Formula, Space group, Case, Method, Calculated VBM–CBM gap [eV]
Co2Ge2Sm, "I4/mmm, no. 139", -, PBEsol+SOC, 0.00
AgSbSe, "Pnma, no. 62", "(010) surface plane, d_slab = 10.7 Å", PBEsol, 0.00